r2SCAN meta-GGA predicts that the (0 1 0) face of orthorhombic RbNa5As2 in Immm, No. 71 (film thickness 4.5 Å) has an ionization potential (IP) of 2.68 eV.